Calculated properties

formula, system, method, remark, result
Nb2O5 (amorphous), "reaction Nb-O + CH3OH → Nb-OCH3 + H-O of one molecule with one Nb-O bond, at one 1.83 Å bond picked as typical, with the attacked Nb bonded to 5 O, and the leaving O to 2 Nb at an angle of 136° to the bond", transition-state theory on r2SCAN+rVV10, "not checked against measurements; a learned potential made the glass; other bonds change too; the search is unsure in glasses with a metal; includes the molecule's move from another atom, where it may react more easily; the attacked bond doesn't fully break; the search may have missed a lower form; no tunnelling or back reaction", "log10(k/s⁻¹) at 400 °C, with the molecule already next to the bond 6.9; log10(k/s⁻¹) at 900 °C, with the molecule already next to the bond 9.6"
HfSiO4 (amorphous), "reaction Si-O + CH3OH → Si-OCH3 + H-O of one molecule with one Si-O bond, at one 1.62 Å bond picked for a low transition state, with the attacked Si bonded to 4 O, and the leaving O to 1 Si and 2 Hf at angles of 93° and 171° to the bond", transition-state theory on r2SCAN+rVV10, "not checked against measurements; a learned potential made the glass; other bonds change too; may be several orders of magnitude too high; the search is unsure in glasses with a metal; the highest of 2 saddles; includes the molecule's move from another atom, where it may react more easily; the attacked bond doesn't fully break; a higher saddle may lie on the way; no tunnelling or back reaction", "log10(k/s⁻¹) at 25 °C, with the molecule already next to the bond -7.9"
migration of the O atom deeper into W at its (100) surface, "1.2 O atoms/nm², from its most stable site up to 2.15 Å deep to that 2.15 to 4.3 Å deep", r2SCAN+rVV10 + harmonic transition-state theory on rescaled rev-vdW-DF2 geometries and vibrations, the same calculation in rev-vdW-DF2 missed its lab check, base-10 logarithm of the rate constant in s⁻¹ at 200 °C 7.0; base-10 logarithm of the rate constant in s⁻¹ at 300 °C 7.9; base-10 logarithm of the rate constant in s⁻¹ at 400 °C 8.6
inward diffusion of N at the Ru(10-11) surface, "1.5 N atoms/nm², from its most stable site on the surface to that up to 2.15 Å deep", rev-vdW-DF2 + harmonic transition-state theory, this method missed its lab check, base-10 logarithm of the rate constant in s⁻¹ at 200 °C -11.9; base-10 logarithm of the rate constant in s⁻¹ at 300 °C -7.6; base-10 logarithm of the rate constant in s⁻¹ at 400 °C -4.6